Simulation summary

| Compound | Symmetry | Method | E_form [eV/atom] |
|---|---|---|---|
| BeCd5S6 | P3m1 | DFT-r2SCAN | -0.8 |